DFT (r2SCAN) predicts that an O atom (bonded to 3 Ga; to 3 Ga and 1 Zn without the defect; 3.82 Å from the defect) at an O vacancy holding one H (charge -1; as H on metal; the missing O was bonded to 2 In and 1 Ga; nearest metals Ga at 1.9 Å, In at 2.0 Å, In at 2.2 Å, Zn at 3.3 Å and Zn at 3.4 Å) in low-density a-InGaZnO4 (ρ = 4.75 g/cm³) (remark: such values missed their lab check; a learned potential made the glass; the structure isn't a minimum in HSE06; metals trap two of the electrons, and in HSE06 such forms are almost never as stable as charge +1) has a ¹⁷O quadrupolar coupling constant C_Q of 5.51 MHz and an electric field gradient asymmetry parameter of 0.46.